DFT results

Q: What does rVV10 give for BiSAt [P2_1/m, no. 11] (+4.5% uniaxial strain along [100]) (remark: without LO-TO splitting)?
A: The highest-frequency Γ mode without LO–TO splitting is 233 cm-1.

Q: What does GGA-PBEsol give for NbV5 [P-3m1, no. 164] (remark: doubtful)?
A: The ρph(300 K) in the ab plane is 42.49 μΩ·cm, the phonon-limited electrical resistivity ρc at 300 K is 37.34 μΩ·cm, the electron-phonon coupling constant λ is 1.375 and the electron mean free path at 300 K is 1.469 nm.